First-principles data

cesium rubidium platinum carbide CsRbPtC2 (P-3m1)
functional: r²SCAN+rVV10
energy of formation: -0.14 eV per atom